Calculated properties

We ran rev-vdW-DF2 on adsorbed cyclic C(CH2CH3)CH2CH2CH2CH on the CoSi2(110) surface exposing both Co and Si and found that its minimum adsorbate–surface C–Si distance is 1.94 Å and its d_max(C-C) within the adsorbate is 1.56 Å.